Simulation summary

second transition state in the aqueous cleavage of the Si-O bond of Si(CH3)F2-OSiH3 (a cluster model of a low-k organosilicate) by HF with H3O⁺, 3 further explicit waters, etchant at 1 mol/L, its parts already together, associative path; at this point: 2 H transfers by ωB97M-V/SMD//B3LYP-D4 => Si-O Wiberg bond order (bond to the leaving group) 0.50, intrinsic atomic orbital charge on the central Si 1.91 e, intrinsic atomic orbital charge on the leaving O -0.97 e